Computed values

compound, system, theory, remark, Si–Si bond length [Å], minimum Si–Ge bond length [Å], largest bonded Si–Ge distance [Å]
(100)-oriented Si0.5Ge0.5 in the 2×1 dimer reconstruction with one chemisorbed H at every dimer atom, surface Si atom (bonded to Si and 3 Ge; 1.3 Å below the surface's top heavy atom), r2SCAN+rVV10, one random arrangement of the alloy, 2.35, 2.38, 2.41